First-principles data

According to DFT (LDA), the Pd5Se(010) surface in C2/m (film 4.3 angstroms in thickness) has an average DOS within approximately ±0.2 eV of the Fermi level of 0.964 states/eV per atom.
According to r2SCAN+rVV10, the (010) surface of V5Mo in C2/m (8.5 Å film) has a work function of 4.89 eV.
According to PBEsol+DMFT, Y7FeI12 in R-3 has a maximum dynamically screened moment of a d shell in the paramagnetic state of 0.040 Bohr magnetons and a largest instantaneous d-shell moment m_inst of 1.665 Bohr magnetons.
According to DFT-r2SCAN, the CoAu3Cu2Sn6(100) surface in C2/m (film 13.0 angstroms in thickness) has an average DOS within approximately ±0.2 eV of the Fermi level of 0.479 states/eV per atom.
According to DFT-r2SCAN, NaLi3H4Se4 in P2 has an atomic volume of 19.8 Å³ per atom.
At the DFT-PBEsol level, Bi substituting for Sb in PdSbF6 in Fm-3m (1 in 4) shows an average DOS within approximately ±0.4 eV of the Fermi level of 0.362 states/eV per atom.
At the r2SCAN+rVV10 level, hafnium on the zirconium site (Hf(Zr)) in ZrMoSi4C6 in Pmm2 (site fraction 1/4) shows a ΔE_sub of -0.16 eV.
At the HISS+SOC level, Ca4BiTe2Br in I4/mmm shows a computed bandgap energy of 1.69 eV.
According to r2SCAN+D3(BJ)-ATM, the BaO(10-10) surface in P63/mmc (film 15.6 angstroms in thickness) has a surface energy σ of 0.58 J/m².
According to DFT-r2SCAN, the Hf6VAs2(10-10) surface in P-62m (film 19.1 angstroms in thickness) has a work function of 3.67 eV.
At the DFT-PBEsol level, gold on the silicon site (Au(Si)) in TaSi2 in P3212 (site fraction 1/18) shows a ΔE_sub of 1.54 eV.
According to SG4, a two-dimensional structure of Bi2Sb2Se3Te3 in P2/m (layer number N = 1) has an electron affinity (EA) of 4.83 eV.